Calculations on hexagonal Al5Co2 in P6_3/mmc (under biaxial strain of +1.6% in the (0001) plane) with MEAM (force field) yield a total energy per atom referenced to zero strain of 3.299 meV/atom and a mean biaxial stress (tension positive) of 2.350 GPa. With PET-OMAD-S+D3(BJ) (machine-learned potential), we obtain for trigonal Zn2Cd4S3Se3 in P3m1 (+3% shear, axes [11-20] and [0001]) a total energy per atom referenced to zero strain of 1.089 meV/atom and a tangential stress of 0.484 GPa. Calculations on an atomically thin sheet of MoTe2 (under an in-plane biaxial strain of +0.5%) with DFT (LDA) yield a total energy per atom referenced to zero strain of 0.592 meV/atom and an average in-plane stress σ2D (+ tensile, − compressive) of 0.566 N/m. Calculations on hexagonal AlInO3 in P6_3/mmc (under biaxial strain of +0.75% in the (0001) plane) with PET-OMAD-S (machine-learned potential) yield a total energy per atom referenced to zero strain of 1.273 meV/atom and a mean biaxial stress (tension positive) of 2.444 GPa. Calculations on tetragonal Nb2TaK3O9 in P4mm (uniaxial strain ε = +1% along [110]) with DFT-PBEsol yield a total energy per atom referenced to zero strain of 0.967 meV/atom and a stress along the uniaxial loading direction (positive for tension) of 2.606 GPa. With SevenNet-0 (machine-learned potential), we obtain for tetragonal VCaSrO4 in I4mm (uniaxial strain ε = -2.4% along [001]) a total energy per atom referenced to zero strain of 1.398 meV/atom and a stress along the uniaxial loading direction (positive for tension) of -0.178 GPa. With MACE-MPA-0 (machine-learned potential), we obtain for orthorhombic CoMg3F8 in Cmmm (under biaxial strain of +1% in the (100) plane) a total energy per atom referenced to zero strain of 1.634 meV/atom and a mean biaxial stress (tension positive) of 2.208 GPa. With DFT-PBEsol, we obtain for Al3PAs2 in I-4m2 (+0.75% uniaxial strain along [100]) a total energy per atom referenced to zero strain of 0.400 meV/atom and a stress along the uniaxial loading direction (positive for tension) of 0.810 GPa. Calculations on tetragonal Ni3Pt2Co3 in P-4m2 (under biaxial strain of -0.8% in the (001) plane) with SevenNet-l3i5 (machine-learned potential) yield a total energy per atom referenced to zero strain of 1.511 meV/atom and a mean biaxial stress (tension positive) of -2.558 GPa. Calculations on rock-salt NaBr (under biaxial strain of -0.75% in the (111) plane) with r²SCAN+D3(BJ) yield a total energy per atom referenced to zero strain of 0.371 meV/atom and a mean biaxial stress (tension positive) of -0.316 GPa. With rigid-ion Morse (force field), we obtain for orthorhombic ZrO2 in Pca2_1 (under biaxial strain of -3.6% in the (100) plane) a total energy per atom referenced to zero strain of 48.97 meV/atom and a mean biaxial stress (tension positive) of -18.95 GPa. With DFT-PBEsol, we obtain for zinc-blende AlP in F-43m (under biaxial strain of -1% in the (110) plane) a total energy per atom referenced to zero strain of 2.298 meV/atom and a mean biaxial stress (tension positive) of -1.757 GPa. With MACE-MPA-0 (machine-learned potential), we obtain for rhombohedral LaNd in R-3m (under biaxial strain of +1.5% in the (0001) plane) a total energy per atom referenced to zero strain of 3.374 meV/atom and a mean biaxial stress (tension positive) of 0.973 GPa. Calculations on WO3 in Cmcm (+4.5% shear strain between [001] and [100]) with DFT-r2SCAN yield a total energy per atom referenced to zero strain of 6.166 meV/atom and a tangential stress of 3.124 GPa. Calculations on orthorhombic SnO in Pmn2_1 (under biaxial strain of -0.5% in the (010) plane) with PBE+D3(BJ) yield a total energy per atom referenced to zero strain of 0.348 meV/atom and a mean biaxial stress (tension positive) of -0.377 GPa. With DFT-PBE, we obtain for rhombohedral AlZnScO4 in R3m (+2% biaxial strain in (0001), no Poisson relaxation) a total energy per atom referenced to zero strain of 10.29 meV/atom and a mean biaxial stress (tension positive) of 7.060 GPa.